First-principles data

- the aqueous cleavage of the Si-N bond of Si(OH)3-N(SiH3)2 (a cluster model of silicon nitride) by H3PO4, 3 further explicit waters, etchant at 1 mol/L, associative path: ωB97M-V/SMD//B3LYP-D4 (remark: this method missed its lab check) free energy of the pre-reaction complex with respect to the isolated reactants at 25 °C 33.5 kJ mol⁻¹, relative Gibbs energy of TS1 (Si-O formation, 25 °C, separated reactants taken as zero) 72.1 kJ mol⁻¹, ΔG of the adduct intermediate with respect to the separate reactants at 25 °C 29.3 kJ mol⁻¹, ΔG_TS2 relative to the free reactants (Si-N breaking, T = 25 °C) 29.9 kJ mol⁻¹, G(product complex) − G(separated reactants) at 25 °C -0.5 kJ mol⁻¹
- H3PO4-facilitated reaction of water with SiH2(SiH3)-SiH3 (a silicon cluster model) that breaks the Si–Si bond in aqueous solution, 3 further explicit waters, etchant at 1 mol/L, direct path with no adduct: LC-ωPBE-D3(BJ)/SMD//B3LYP-D4 (remark: this method missed its lab check) free energy of the pre-reaction complex with respect to the isolated reactants at 25 °C 23.1 kJ mol⁻¹, Gibbs free energy of the transition state (Si–O formation, Si–Si cleavage and 3 H transfers) relative to the separated reactants at 25 °C 149.8 kJ mol⁻¹, G(product complex) − G(separated reactants) at 25 °C -23.9 kJ mol⁻¹
- the aqueous cleavage of the Si-Ge bond of SiH(OH)2-GeH3 (a cluster model of SiGe) by F⁻, 3 further explicit waters, etchant at 1 mol/L, associative path: ωB97M-V/SMD//B3LYP-D4 (remark: this method missed its lab check) free energy of the pre-reaction complex with respect to the isolated reactants at 25 °C 13.5 kJ mol⁻¹, relative Gibbs energy of TS1 (Si-F formation, 25 °C, separated reactants taken as zero) 39.2 kJ mol⁻¹, Gibbs free energy of the first intermediate (adduct) relative to the separated reactants at 25 °C 28.7 kJ mol⁻¹, G(INT2) − G(separated reactants) at 25 °C (bond broken, new group on the center) 0.0 kJ mol⁻¹, relative Gibbs energy of the third transition state (hydrogen transfer, 25 °C, separated reactants = 0) 12.0 kJ mol⁻¹, G(product complex) − G(separated reactants) at 25 °C -71.7 kJ mol⁻¹
- wet-etch step in which H3PO4 in water breaks the Ga-As bond of the GaAs cluster model Ga(OH)2(H2O)-AsH2, 3 further explicit waters, etchant at 1 mol/L, a path on which the metal first binds the new group: LC-ωPBE-D3(BJ)/SMD//B3LYP-D4 (remark: this method missed its lab check; includes the metal's uptake of water; the metal may hold too few waters) free energy of the pre-reaction complex with respect to the isolated reactants at 25 °C -16.8 kJ mol⁻¹, relative Gibbs energy of TS1 (Ga-O formation, 25 °C, separated reactants taken as zero) 9.5 kJ mol⁻¹, relative free energy ΔG of IM1 at 25 °C (bond still intact, new ligand other than water at the metal centre, separated reactants taken as zero) -36.9 kJ mol⁻¹, free energy of the second transition state (2 hydrogen transfers) with respect to the isolated reactants at 25 °C 20.7 kJ mol⁻¹, second-intermediate free energy referenced to the free reactants (bond not yet broken, entering group other than water bonded to the metal, 25 °C) -12.6 kJ mol⁻¹, G(product complex) − G(separated reactants) at 25 °C -22.8 kJ mol⁻¹
- aqueous Si-O scission with F⁻ as the etching species (Si(OH)2F-OSi(OH)3 cluster for SiO2), 3 further explicit waters, etchant at 1 mol/L, associative path: r²SCAN-D4/SMD//B3LYP-D4 (remark: this method missed its lab check) free energy of the pre-reaction complex with respect to the isolated reactants at 25 °C -20.8 kJ mol⁻¹, relative Gibbs energy of TS1 (Si-F formation, 25 °C, separated reactants taken as zero) 1.9 kJ mol⁻¹, ΔG of the adduct intermediate with respect to the separate reactants at 25 °C -17.8 kJ mol⁻¹, ΔG_TS2 relative to the free reactants (Si-O breaking, T = 25 °C) 40.2 kJ mol⁻¹, G(product complex) − G(separated reactants) at 25 °C -7.5 kJ mol⁻¹
- attack of HF2⁻ on Si(OH)3-CH(SiH3)2 (a cluster representing SiC or SiCO) with Si–C cleavage in water, 3 further explicit waters, etchant at 1 mol/L, associative path: r²SCAN-D4/SMD//B3LYP-D4 (remark: this method missed its lab check) free energy of the pre-reaction complex with respect to the isolated reactants at 25 °C 1.3 kJ mol⁻¹, relative Gibbs energy of TS1 (Si-F formation, 25 °C, separated reactants taken as zero) 50.6 kJ mol⁻¹, ΔG of the adduct intermediate with respect to the separate reactants at 25 °C 29.5 kJ mol⁻¹, G_rel(TS2) at 25 °C (Si–C bond rupture and H transfer, separated reactants = 0) 104.1 kJ mol⁻¹, G(product complex) − G(separated reactants) at 25 °C -89.7 kJ mol⁻¹
- silicon–hydrogen bond scission in Si(OH)F2-H on reaction with OH⁻ under aqueous conditions, 3 further explicit waters, etchant at 1 mol/L, associative path: DLPNO-CCSD(T)/CBS//B3LYP-D4 plus ωB97M-V/SMD solvation (remark: this method missed its lab check) free energy of the pre-reaction complex with respect to the isolated reactants at 25 °C -38.7 kJ mol⁻¹, free energy of activation from the separated reactants to the first transition state at 25 °C (Si–O bond formation with 2 hydrogen transfers) 23.3 kJ mol⁻¹, Gibbs free energy of the first intermediate (adduct) relative to the separated reactants at 25 °C -52.9 kJ mol⁻¹, ΔG_TS2 relative to the free reactants (Si-H breaking, T = 25 °C) 27.8 kJ mol⁻¹, G(INT2) − G(separated reactants) at 25 °C (bond broken, new group on the center) 12.7 kJ mol⁻¹, ΔG‡ of TS3 (step with 2 H transfers) with respect to the separated reactants at 25 °C 19.6 kJ mol⁻¹
- Si-O hydrolysis step in acidic wet etching of SiO2 (modeled by the Si(OH)3-OSi(OH)3 cluster) with aqueous H3O⁺, no further explicit waters, etchant at 1 mol/L, associative path: DLPNO-CCSD(T)/CBS//B3LYP-D4 plus ωB97M-V/SMD solvation (remark: this method missed its lab check; with so few waters the separated reactants lie too high, so the etchant seems too reactive) free energy of the pre-reaction complex with respect to the isolated reactants at 25 °C -13.4 kJ mol⁻¹, relative Gibbs energy of TS1 (Si-O formation, 25 °C, separated reactants taken as zero) 78.4 kJ mol⁻¹, ΔG of the adduct intermediate with respect to the separate reactants at 25 °C 55.5 kJ mol⁻¹, ΔG_TS2 relative to the free reactants (Si-O breaking, T = 25 °C) 66.8 kJ mol⁻¹, G(product complex) − G(separated reactants) at 25 °C 33.3 kJ mol⁻¹
- aqueous cleavage of the Si-O bond of Si(OSiH3)2(CH3)-OSiH3 (a cluster model of a low-k organosilicate) by HO2⁻ (keeping its O-O bond), 3 further explicit waters, etchant at 1 mol/L, associative path: PBE0-D3(BJ)/SMD//B3LYP-D4 (remark: this method missed its lab check) free energy of the pre-reaction complex with respect to the isolated reactants at 25 °C 29.2 kJ mol⁻¹, relative Gibbs energy of TS1 (Si-O formation, 25 °C, separated reactants taken as zero) 51.8 kJ mol⁻¹, ΔG of the adduct intermediate with respect to the separate reactants at 25 °C 30.2 kJ mol⁻¹, ΔG_TS2 relative to the free reactants (Si-O breaking, T = 25 °C) 61.0 kJ mol⁻¹, G(product complex) − G(separated reactants) at 25 °C 20.9 kJ mol⁻¹
- cleavage of the Si-N bond in Si(NH2)3-N(SiH3)2 (Si3N4 cluster model) by aqueous F⁻ in the presence of NH4⁺, 3 further explicit waters, etchant at 1 mol/L, its parts already together, associative path: LC-ωPBE-D3(BJ)/SMD//B3LYP-D4 (remark: this method missed its lab check) free energy of the pre-reaction complex with respect to the isolated reactants at 25 °C 22.0 kJ mol⁻¹, Gibbs free energy of the first transition state (Si-O bond formation and H transfer) relative to the separated reactants at 25 °C 55.6 kJ mol⁻¹, Gibbs free energy of the first intermediate (adduct) relative to the separated reactants at 25 °C 6.2 kJ mol⁻¹, ΔG(separated reactants → TS2) at 25 °C (H transfer) 14.3 kJ mol⁻¹, free energy of intermediate 2 (an adduct) with respect to the isolated reactants at 25 °C -19.6 kJ mol⁻¹, G_rel of the 3rd TS (Si-F bond-forming step, T = 25 °C, zero at separated reactants) 22.6 kJ mol⁻¹
- Y–O bond cleavage in YF2(H2O)-OY(OH)2(H2O) (a cluster model of Y2O3) by HF together with H3O⁺ in aqueous solution, 3 further explicit waters, etchant at 1 mol/L, its parts already together, a path on which the metal first binds the new group: PBE0-D3(BJ)/SMD//B3LYP-D4 (remark: this method missed its lab check; includes the metal's uptake of water; the metal may hold too few waters; forms with a further bridge, which can be much lower, were left out) free energy of the pre-reaction complex with respect to the isolated reactants at 25 °C -151.3 kJ mol⁻¹, relative Gibbs energy of TS1 (Y-F formation, 25 °C, separated reactants taken as zero) -133.7 kJ mol⁻¹, intermediate free energy referenced to the free reactants (bond not yet broken, entering group other than water bonded to the metal, 25 °C) -182.0 kJ mol⁻¹, ΔG_TS2 relative to the free reactants (Y-O breaking, T = 25 °C) -150.2 kJ mol⁻¹, G(product complex) − G(separated reactants) at 25 °C -158.7 kJ mol⁻¹
- breaking of the silicon–silicon bond in Si(SiH3)(OH)2-SiH3 (a molecular model of silicon) by the F⁻ anion with the NH4⁺ cation in water, 3 further explicit waters, etchant at 1 mol/L, its parts already together, associative path: LC-ωPBE-D3(BJ)/SMD//B3LYP-D4 (remark: this method missed its lab check) free energy of the pre-reaction complex with respect to the isolated reactants at 25 °C 13.8 kJ mol⁻¹, relative Gibbs energy of TS1 (Si-F formation, 25 °C, separated reactants taken as zero) 42.4 kJ mol⁻¹, Gibbs free energy of the first intermediate (adduct) relative to the separated reactants at 25 °C 33.2 kJ mol⁻¹, G_rel of the second TS (Si–Si bond rupture, 25 °C, zero at the isolated reactants) 63.9 kJ mol⁻¹, G(INT2) − G(separated reactants) at 25 °C (bond broken, new group on the center) 47.8 kJ mol⁻¹, relative Gibbs energy of the third transition state (hydrogen transfer, 25 °C, separated reactants = 0) 50.5 kJ mol⁻¹